Simulation summary

1. cubic Ga7AlAs8 (#216), substitutional Ti on the Al site (Ti_Al), alloy with ordered site occupancies: hybrid DFT (HSE06) (remark: this method missed its lab check) maximum stable charge state, q_max 1 e, lower end of the stable charge-state range -1 e